First-principles data

formula & symmetry & case & method & remark & result \\
\hline
MoCo3Al2 & P4/mmm & - & r²SCAN & - & N(E) within ~0.2 eV of E$_F$ 0.415 states/eV per atom \\
Pt7AlGe2 & I4/mmm & (100) surface, 6.0 Å film & r²SCAN & - & N(E) within ~0.2 eV of E$_F$ 0.393 states/eV per atom \\
rhombohedral Hf$_2$ZnN(11$\bar{2}$0) surface & R$\bar{3}$m, #166 & 4.8 Å thin film & r2SCAN+SOC & - & N(E) within ~0.2 eV of E$_F$ 0.469 states/eV per atom \\
tetragonal Sc$_2$IrO$_6$(001) surface & P4$_2$/mnm, #136 & 9.3 Å thin film & HSE06 & - & N(E) within ~0.2 eV of E$_F$ 0.285 states/eV per atom \\
tetragonal Ti$_2$Nb(001) surface & I4/mmm, #139 & 17.5 Å thin film & r2SCAN+SOC & - & N(E) within ~0.2 eV of E$_F$ 1.689 states/eV per atom \\
tetragonal MgSc$_2$Au$_2$(100) surface & P4/mbm, #127 & 7.6 Å thin film & r2SCAN+D3(BJ) & - & N(E) within ~0.2 eV of E$_F$ 0.754 states/eV per atom \\
Ba$_2$TiMnSe$_6$ & - & (10$\bar{1}$0) thin film, thickness ≈ 12 Å & r²SCAN & not the ground state & N(E) within ~0.2 eV of E$_F$ 0.243 states/eV per atom; spin polarization near the Fermi level 4.93 %; maximum site-projected spin moment 3.084 μ_B \\
PtPd4 & I4/m & (110) surface, 8.7 Å film & PBEsol & - & N(E) within ~0.2 eV of E$_F$ 1.894 states/eV per atom \\
TaFeGe & P-62m & (10-10) surface, 10.7 Å film & PBEsol & - & N(E) within ~0.2 eV of E$_F$ 0.681 states/eV per atom; spin polarization near the Fermi level -23.01 %; maximum site-projected spin moment 2.351 μ_B \\
monoclinic Mg$_3$Y$_4$Ru$_2$(110) surface & P2/m, #10 & 6.8 Å thin film & AM05 & - & N(E) within ~0.2 eV of E$_F$ 0.693 states/eV per atom \\
tetragonal Pd$_4$Au$_4$Ag(100) surface & I4/mmm, #139 & 16.9 Å thin film & r2SCAN+SOC & - & N(E) within ~0.2 eV of E$_F$ 0.637 states/eV per atom \\
tetragonal Au$_5$Cu$_4$(001) surface & I4/mmm, #139 & 7.3 Å thin film & PBEsol & doubtful & N(E) within ~0.2 eV of E$_F$ 0.256 states/eV per atom \\
Ru5Rh & R32 & (10-10) surface, 5.4 Å film & HISS & - & N(E) within ~0.2 eV of E$_F$ 0.817 states/eV per atom \\
Nb4WGe3 & I4/mcm & (100) surface, 10.0 Å film & r²SCAN & - & N(E) within ~0.2 eV of E$_F$ 0.665 states/eV per atom \\
monoclinic NiAgCu$_2$Al$_6$(010) surface & Cm, #8 & 4.1 Å thin film & optPBE-vdW & doubtful & N(E) within ~0.2 eV of E$_F$ 0.425 states/eV per atom \\
ScPtGaAl & - & (110) thin film, ≈12-Å-thick layer with the outermost Sc substituted by Lu, indices in the ordered crystal's lattice basis & r²SCAN & - & N(E) within ~0.2 eV of E$_F$ 0.452 states/eV per atom \\